formula  space group  system  method  remark  E_vac − E_VBM [eV]
MoSe₄W  C2/m  two-dimensional structure, 2-layer-thick film  GGA-PBEsol  -  5.08
In₂SSe  R3m  two-dimensional structure, 2-layer-thick film  r²SCAN+D3(BJ)  -  6.00
Cd₂HgSeTe₂ (112̄0) surface  P3m1  6.7 Å thick film  DFT-LDA  -  5.43
AlGa₂P₃ (100) surface  Cmc2₁  17.5 Å thick film  PBE0@PBE  -  6.21
PbBrI  P3m1  sheet, 4 layers  rev-vdW-DF2  doubtful  6.98
alpha-quartz BeF2  P3121  (0001) surface, 12.2 Å film  r2SCAN meta-GGA  -  10.16
platinum(IV) sulfide  P3̄m1  two-dimensional structure, number of layers: 1  DFT-LDA  -  6.26
wurtzite magnesium telluride (101̄0) surface  -  8.0 Å thick film  DFT-LDA  -  6.18